crystal & system & method & remark & result \\
\hline
amorphous In-Ga-Zn oxide (In:Ga:Zn = 1:3:2) & O atom (bonded to 1 In and 2 Ga; 1.85 Å from the defect) at interstitial H (charge -1; as a hydroxyl; nearest metals Zn at 2.3 Å, Ga at 2.4 Å, Ga at 2.4 Å, In at 2.8 Å and In at 3.2 Å) & DFT (r2SCAN) & not checked against measurements; a learned potential made the glass; metals trap two of the electrons, and in HSE06 such forms are almost never as stable as charge +1; includes a lasting rearrangement of the glass; without the cell's charged background, about 0.2 eV higher per unit of positive charge; with the core hole its sign may differ & initial-state O 1s binding-energy shift (relative to its element's mean in the defect-free film) 0.36 eV; initial-state O 1s binding-energy shift (relative to the same atom without the defect) 0.30 eV \\
Cl on O's site in amorphous In2O3 & at an O site originally bonded to In at 2.06 Å, In at 2.13 Å, In at 2.21 Å, In at 2.44 Å & HISS & a learned potential made the glass; not checked against measurements; one site in one model & reaction energy of filling the O vacancy (negative if favourable) (from ½Cl2, charge 0 when empty and +1 when filled, Fermi level at the conduction band minimum) -1.85 eV \\
isolated neutral H–Pb atom pair & zero of energy at infinitely separated atoms, lowest electronic state obtained & scalar-relativistic MP2 & not checked against measurements; lacks spin-orbit coupling, which matters here & interaction energy (1 Å apart) 11.10 eV; interaction energy (1.1 Å apart) 6.116 eV; interaction energy (1.2 Å apart) 2.857 eV; interaction energy (1.3 Å apart) 0.737 eV; interaction energy (1.4 Å apart) -0.619 eV; interaction energy (1.5 Å apart) -1.459 eV \\
gas-phase dissociation InMe(NH2)⁻ → InMe⁻ + NH2 & - & ωB97M-V//ωB97X-D3(BJ) & not checked against measurements; a structure keeps a stray imaginary mode & dissociation energy at 0 K 3.02 eV \\
Pca2₁ Hf$_{0.5}$Zr$_{0.5}$O$_{2}$ with 6.25% Mg on cation sites, compensated by vacancies on 3.12% of O sites & (111) epitaxial film, 0% biaxial strain, alloy modeled by one Hf$_{15}$Zr$_{15}$Mg$_{2}$O$_{62}$ SQS & r2SCAN+rVV10 & - & volume per cation site 33.44 Å³; mean polar displacement of the anions from their fluorite sites 0.244 Å; mean in-plane stress (positive if tensile) 0.0 GPa \\
bare NiSi(010), in the setting Pnma, whose b is the shortest axis & surface Si atom (bonded to 4 Ni and Si, and to Cl of the adsorbate; 0.1 Å above the adsorbate-free surface's top heavy atom; one of 2 alike) beside reacted SnCl4 (split into Cl2Sn (on Ni and Si) and 2 × Cl (on Si)), coverage 0.89 per nm² & r2SCAN on r2SCAN+rVV10 geometries & the thin slab distorts; the surface is metastable, as it has a lower form; other products may be lower & Bader charge of Si (ground state) 0.85 e; Bader charge of Si (with the core hole, counting its charge) 0.07 e \\
gas-phase ion-pair formation e⁻ + WF5(NHMe) → WF4(NHMe)⁺ + F⁻ + e⁻ & - & r2SCAN-D4//ωB97X-D3(BJ) & not checked against measurements & thermochemical threshold energy at 0 K 9.39 eV \\
AlMe3 adsorbed on GaAs(110), with one OH on each top Ga and one H on each top As & associative (non-dissociative) adsorption at 0.74 nm⁻² & HSE06-D3//r2SCAN+rVV10 & not checked against measurements; counts from the monomer, though the vapour can be largely dimers; the surface is metastable, as it has a lower form; at best metastable, as a reacted form is lower in r2SCAN+rVV10 & adsorption energy (negative if bound) -1.61 eV \\
[Zn(HO$_{2}$)$_{2}$(H$_{2}$O)$_{3}$] in aqueous solution & trigonal bipyramidal, singlet, ligand bound by 2 O, protonated at O ×2; ligand, in any protonation state: peroxide & B3LYP-D4/C-PCM with 12 explicit outer waters & - & mean bond length from Zn to the ligand's O 2.021 Å; mean bond length from Zn to water 2.126 Å; number of hydrogen bonds donated to the outer waters 7; number of hydrogen bonds accepted from the outer waters 7 \\
CH2NH adsorbed on Si-terminated NiSi2(111) & - & RPBE//rev-vdW-DF2 & the same calculation in rev-vdW-DF2 missed its lab check & adsorption energy (negative if bound) -0.80 eV; formation energy (against CH4(g), NH3(g) and H2(g)) 1.66 eV \\
reaction Mo(CH3)Cp2Cl* + H* → MoCp2Cl* + CH4* on Mo(110) & - & rev-vdW-DF2 & the barrier may be far too high, as the path may not begin at the reactant's lowest pose & Mo-C distance in the transition state (breaking bond) 2.30 Å; C-H distance in the transition state (forming bond) 1.49 Å; magnitude of the transition state's imaginary frequency (rigid slab) 1111 cm-1; net Bader charge on the adsorbate in the transition state -2.40 e; zero-point correction to the forward barrier 0.01 eV \\
monolayer h-BN & etch step F2(g) → F (near the surface, with no covalent bond to it) + F (on 1 B) (F2 breaking its F-F bond), cell area 1.35 nm² & rev-vdW-DF2//r2SCAN+rVV10 & not checked against measurements; a spin crossing wasn't calculated; a structure isn't fully relaxed & reverse barrier 0.20 eV \\
amorphous Si$_{3}$N$_{4}$ with surface densities of 4.3 NH$_{2}$ and 4.3 NH per nm² & reaction N-H* + MoOF4 → N-MoOF3* + HF at a full inhibitor layer of acetic acid (bound by AcOH + NH2* → C2H3O2* + NH3; 4.3 per nm²), less one molecule per cell,, 1.16 nm² periodic slab, gas held at 10 Pa & transition-state theory on HSE06-D3(BJ)//r2SCAN+rVV10 & not checked against measurements; its edge-sharing tetrahedra may be unusually reactive; one patch of a glass that a learned potential made; the slab has a lower form; with estimated vibrations & Arrhenius activation energy of the reaction from the adsorbed state (400 °C) 1.09 eV; log10 of the rate constant of the reaction from the adsorbed state in s⁻¹ (400 °C) 5.1; log10 of the reverse rate constant in s⁻¹ (400 °C) 6.4; Arrhenius activation energy of desorption of the gaseous product (400 °C) 0.41 eV; log10 of the rate constant of desorption of the gaseous product in s⁻¹ (400 °C) 11.2; log10 of the reaction probability per collision (400 °C) -3.2 \\
SiH3OC(CH3)(CHC(CH3)(O)) adsorbed on Cu(111) & - & r2SCAN+rVV10//rev-vdW-DF2 & the same calculation in rev-vdW-DF2 missed its lab check on binding energies; a lower, chelated state may have been missed; some starts fell apart, so it may be short-lived & harmonic free energy of adsorption at 10 Pa (200 °C) 0.00 eV; harmonic free energy of adsorption at 10 Pa (300 °C) 0.28 eV; harmonic free energy of adsorption at 10 Pa (400 °C) 0.54 eV \\
isolated neutral Al–Ir atom pair & lowest-energy electronic solution found, classical scattering integral over the repulsive part of the pair potential, Ir impact on Al at rest, energy as E$_{lab}$ & scalar-relativistic r2SCAN & not checked against measurements & nuclear stopping cross section (at 812 eV) 671 eV Å²; nuclear stopping cross section (at 2437 eV) 1250 eV Å²; nuclear stopping cross section (at 8124 eV) 2180 eV Å²; nuclear stopping cross section (at 24372 eV) 3310 eV Å² \\
Sn at the Σ5 symmetric tilt grain boundary on the (310) plane with [001] tilt axis in fcc Rh & site of lowest segregation energy, one solute atom per 0.91 nm² & DFT (r2SCAN) & - & shortest Sn-Rh distance from the solute 2.70 Å; Bader charge of the Sn solute 0.85 e; Voronoi volume of the Sn solute 16.9 Å³ \\